Simulation summary

At the r²SCAN+D3(BJ) level, a neutral Hf vacancy (site 5 of 5) in HfSSe (P3m1, No. 156) (45-atom host supercell, chemical potentials taken from the elemental phases) shows an energy of formation of 7.90 eV. According to DFT-HSE06, a neutral I vacancy (next to 1 Ge) in Cs₂GeI₄ (I4/mmm, No. 139) (35-atom host supercell, chemical potentials taken from the elemental phases) (remark: doubtful: it includes the strain energy of another functional's geometry) has an energy of formation of 2.24 eV. According to AM05, a neutral Sr vacancy in Sr₂NiH₅ (I4mm, No. 107) (32-atom host supercell, chemical potentials taken from the elemental phases) (remark: doubtful: it includes the strain energy of another functional's geometry) has an energy of formation of 1.85 eV. At the DFT-r2SCAN level, a neutral Hf-on-Ta antisite in Hf2TiTaN (P4/mmm) (30-atom cell, from the pure elements) shows an energy of formation of 0.06 eV. At the r²SCAN+SOC level, a neutral Sn interstitial in CaIn2SnTe4 (P2/m) (32-atom cell, from the pure elements) (remark: doubtful: it includes the strain energy of another functional's geometry) shows an energy of formation of 1.22 eV. According to SCAN, neutral interstitial Zr in ZrP (R3m, No. 160) (P-rich case, periodic cell with 28 atoms) (remark: doubtful: it includes the strain energy of another functional's geometry) has an energy of formation of 6.92 eV. According to DFT-r2SCAN, a neutral Cd vacancy (next to 2 S and 2 Se) in Cd₂Zn₄S₃Se₃ (Pmm2, No. 25) (24-atom host supercell, chemical potentials taken from the elemental phases) has an energy of formation of 3.94 eV. At the DFT-r2SCAN level, a neutral La vacancy in rhombohedral perovskite LaGaO₃ (30-atom host supercell, chemical potentials taken from the elemental phases) shows an energy of formation of 13.67 eV. According to TM, a neutral interstitial He atom in Ti₃NbPt₁₂ (P4/mmm, No. 123) (32-atom host supercell, chemical potentials taken from the elemental phases) (remark: doubtful: it includes the strain energy of another functional's geometry) has an energy of formation of 4.04 eV. At the r²SCAN+SOC level, a neutral N interstitial in CaPdIn (P31m) (27-atom cell, from the pure elements) (remark: doubtful: it includes the strain energy of another functional's geometry) shows an energy of formation of 0.39 eV. At the DFT-r2SCAN level, a neutral Y vacancy (site 3 of 3) in MgY₅Sc₄ (P4/mmm, No. 123) (40-atom host supercell, chemical potentials taken from the elemental phases) (remark: doubtful: it includes the strain energy of another functional's geometry) shows an energy of formation of 1.85 eV. At the DFT-r2SCAN level, a neutral interstitial He atom in Y₃NiZn₂Al₃ (P6̄2m, No. 189) (27-atom host supercell, chemical potentials taken from the elemental phases) shows an energy of formation of 2.14 eV.